Calculated properties

L21 Ni2MnGe was studied in r²SCAN+rVV10, where its volume equals 11.9 Å³/atom.
Within r²SCAN0, NaLiCl2 (P-4m2) is found to have a volume of 24.4 Å³/atom.
CoInCl3 (Pnma, No. 62) was studied in r²SCAN+U, where its volume equals 23.4 Å³/atom.
Within HSE06, Li7Lu7Cd2O16 (Cm, No. 8) is found to have a volume of 12.1 Å³/atom.